Within transition-state theory on HSE06-D3(BJ)//r2SCAN+rVV10 with a ωB97M-V cluster correction, the etch step (*N)2(*NH)SiH + HF(g) + HF(g) → (*N)(*NH)SiHF + *NH + HF(g) (HF breaking the Si-N back bond (to *N), with a second HF as the proton's relay) on β-Si3N4(0001) with 6.0 Si-H and 6.0 NH per nm² (1.50 nm² cell) (remark: r2SCAN+rVV10 missed its lab check on barriers; the products lie above the transition state) is found to have a log10 of the rate constant in s⁻¹ for reaction from the adsorbed state at 25 °C of -3.0, a log10 of the rate constant in s⁻¹ for reaction from the adsorbed state at 250 °C of 3.5 and a log10 of the rate constant in s⁻¹ for reaction from the adsorbed state at 600 °C of 6.9.
Within transition-state theory on RPBE//r2SCAN+rVV10, the reaction O-Si(NCO)3* + H2O → O-Si(NCO)2(OH)* + HNCO (co-reactant's ligand exchange; following O-H* + Si(NCO)4 → O-Si(NCO)3* + HNCO; the grafted Si is bonded to one O of the surface) on (101) surface of α-cristobalite SiO2 with 4.9 Q³ silanols per nm² (1.63 nm² cell) (remark: r2SCAN+rVV10 missed its lab check on barriers) is found to have a log10 of the rate constant (s⁻¹) for reaction from the adsorbed state at 300 °C of 0.8 and a log10 of the rate constant (s⁻¹) for reaction from the adsorbed state at 400 °C of 2.3.